DFT results

| crystal | system | method | remark | result |
|---|---|---|---|---|
| clean α-Al2O3(0001) | surface Al atom (bonded to 3 O, and to N of the adsorbate; 0.4 Å above the adsorbate-free surface's top heavy atom) beside intact adsorbed benzotriazole, adsorption density 0.73 nm⁻² | r2SCAN ΔSCF on r2SCAN+rVV10 geometries | its lab check passed, but had no case like this; its calibration, in a metal, may not carry over | Al 2p3/2 core ionization energy (relative to the vacuum level of the surface with no adsorbate, calibrated using one experimental peak) 78.30 eV |
| pristine aluminum (111) substrate | surface Al atom (bonded to 10 Al, and to Mo of the adsorbate; 2.2 Å below the adsorbate-free surface's top heavy atom) beside the adsorbed product of the step MoO2Cl* → MoO2* + Cl* (earlier: MoO2Cl2 dissociates at its bond to Cl), adsorption density 0.91 nm⁻² | RPBE ΔSCF on r2SCAN+rVV10 geometries | its lab check passed, but had no case like this; the product may have lower forms | Al 2p3/2 core-level binding energy (CLBE, Fermi-level reference, aligned to one measured peak) 72.55 eV; ΔE_B(Al 2p3/2) relative to the substrate line -0.09 eV |
| bare RuAl(110) | surface Al atom (bonded to 6 Ru and 4 Al, and to Ta of the adsorbate; level with the adsorbate-free surface's top heavy atom) beside intact adsorbed TaF5, coverage 1.00 per nm² | r2SCAN ΔSCF on r2SCAN+rVV10 geometries | its lab check passed, but had no case like this; its calibration, in a metal, may not carry over | Al 2p3/2 core-level binding energy (CLBE, Fermi-level reference, aligned to one measured peak) 71.80 eV |
| clean (10-10) surface of AlN | surface Al atom (bonded to 3 N, and to Cl of the adsorbate; 0.1 Å above the adsorbate-free surface's top heavy atom) beside reacted HCl (split into Cl (on Al) and H (on N)), adsorption density 1.08 nm⁻² | HSE06 ΔSCF on r2SCAN+rVV10 geometries | its lab check passed, but had no case like this; its calibration, in a metal, may not carry over; other products may be lower | Al 2p3/2 core ionization energy (relative to the vacuum level of the surface with no adsorbate, calibrated using one experimental peak) 78.23 eV |
| α-cristobalite SiO2(101) with 4.9 single silanols per nm² | Al atom (bonded to 3 F, and to O of the surface) of intact adsorbed AlF3, coverage 0.61 per nm² | PBEsol ΔSCF on r2SCAN+rVV10 geometries | its lab check passed, but had no case like this; its calibration, in a metal, may not carry over | Al 2p3/2 core ionization energy (relative to the vacuum level of the surface with no adsorbate, calibrated using one experimental peak) 80.96 eV |
| clean (110) surface of NiAl | surface Al atom (bonded to 6 Ni and 4 Al, and to O of the adsorbate; 0.1 Å above the adsorbate-free surface's top heavy atom; one of 2 alike) beside reacted CO2 (split into O (on Al and Ni) and CO (on Ni)), adsorption density 1.08 nm⁻² | PBEsol ΔSCF on r2SCAN+rVV10 geometries | its lab check passed, but had no case like this; its calibration, in a metal, may not carry over; other products may be lower | Al 2p3/2 core-level binding energy (CLBE, Fermi-level reference, aligned to one measured peak) 72.85 eV |
| amorphous Si3N4 with 4.3 NH2 and 4.3 NH per nm² | Al atom (bonded to 3 Cl, and to N of the surface) of intact adsorbed AlCl3, coverage 0.86 per nm² | r2SCAN ΔSCF on r2SCAN+rVV10 geometries | its lab check passed, but had no case like this; one small patch, and a learned potential made the glass; the surface is metastable, as it has a lower form; its calibration, in a metal, may not carry over | Al 2p3/2 core ionization energy (relative to the vacuum level of the surface with no adsorbate, calibrated using one experimental peak) 78.80 eV |
| gaseous tris(diethylamido)aluminium (Al(NEt2)3) | Al atom (bonded to 3 N), molecule in vacuo | r2SCAN ΔSCF on r2SCAN+rVV10 geometries | its lab check passed, but lacked some of these elements; its calibration, in a metal, may not carry over | Al 2p3/2 CEBE (vs. vacuum, calibrated to one measured line) 78.49 eV |
| amorphous HfO2 with 6.7 OH per nm² | Al atom (bonded to 3 C, and to O of the surface) of intact adsorbed AlEt3, coverage 0.84 per nm² | HSE06 ΔSCF on r2SCAN+rVV10 geometries | its lab check passed, but had no case like this; one small patch, and a learned potential made the glass; its calibration, in a metal, may not carry over | Al 2p3/2 core ionization energy (relative to the vacuum level of the surface with no adsorbate, calibrated using one experimental peak) 76.18 eV |
| pristine rhodium (111) substrate | Al atom (in C2H6Al; bonded to 2 C, and to 3 Rh of the surface) of reacted AlHMe2 (split into C2H6Al (on Rh) and H (on Rh)), adsorption density 1.01 nm⁻² | RPBE ΔSCF on r2SCAN+rVV10 geometries | its lab check passed, but had no case like this; its calibration, in a metal, may not carry over; other products may be lower | Al 2p3/2 core-level binding energy (CLBE, Fermi-level reference, aligned to one measured peak) 72.45 eV |
| gaseous tris(tert-butyl)aluminium (Al(tBu)3) | Al atom (bonded to 3 C), molecule in vacuo | r2SCAN ΔSCF on r2SCAN+rVV10 geometries | its lab check passed, but lacked some of these elements; its calibration, in a metal, may not carry over | Al 2p3/2 CEBE (vs. vacuum, calibrated to one measured line) 78.66 eV |